Simulation summary

## α-titanium, +1.5% uniaxial strain along [1-100], other dimensions held
WC results
remark: doubtful
avg. Fermi velocity vF: 2.484 10⁵ m/s

## tetragonal Li3Ag (I4/mmm, No. 139)
r2SCAN meta-GGA results
remark: doubtful
avg. Fermi velocity vF: 8.231 10⁵ m/s